Calculated properties

compound  symmetry  functional  remark  result
FrGdZnSe3  Cmcm  r2SCAN+rVV10 shifted to the HSE06 gap  -  na(589 nm) 2.50; RI at 589 nm (along b) 2.36; RI at 589 nm (along c) 2.51
Cs2KMg2F7  I4/mmm  r2SCAN  -  average volume per atom 15.9 Å³/atom
Mg3Pt12Sb  P4/mmm  r2SCAN  -  main component Vzz of the EFG tensor at Sb 6.63 ×10²¹ V/m²; asymmetry parameter of the electric field gradient at Sb 0.00; abs(CQ) for Sb 87.0 MHz; position of the highest-frequency peak in the antimony NQR spectrum 26.1 MHz
ZrRh6Ge4  P-6m2  r2SCAN  -  Zr 4d orbital occupancy per atom 2.8; barycentre of the filled part of the Zr 4d band referenced to the Fermi energy -2.69 eV; Rh 4d orbital occupancy per atom 8.4; barycentre of the filled part of the Rh 4d band referenced to the Fermi energy -2.86 eV; Ge 4s orbital occupancy per atom 1.3; barycentre of the filled part of the Ge 4s band referenced to the Fermi energy -9.66 eV
Sn3IrSr  I4mm  r2SCAN  metallic, and in good metals electrons carry most of the heat  Pugh's ductility index (B/G) 2.67; longitudinal sound velocity vL 3.72 km/s; vt 1.86 km/s; mean sound speed 2.09 km/s; θD 210 K; minimum lattice thermal conductivity 0.47 W/(m·K)
GaAg3Y2  Pmm2  r2SCAN  -  shear modulus 27.8 GPa; Young's modulus (Y) 74.5 GPa; Poisson ratio (ν) 0.34; mass per unit volume 7.34 g/cm³; bulk modulus −V(∂P/∂V) 72.3 GPa; universal elastic anisotropy index 0.67
GdLaCs2O4  P-3m1  r2SCAN  -  electron density-of-states effective mass 1.3 m0; effective density of states for electrons at T = 300 K 3.6e+19 per cm³; energy of the next same-spin conduction band above the lowest conduction band 0.05 eV; mh 16 m0; valence band DOS mass 12 m0; NV (300 K) 1e+21 per cm³
IrMgSr2O6  I4/m  r2SCAN  -  average Bader volume per Sr atom 15.7 Å^3; average Bader volume per Mg atom 4.4 Å^3; average Bader volume per Ir atom 10.1 Å^3; average Bader volume per O atom 12.7 Å^3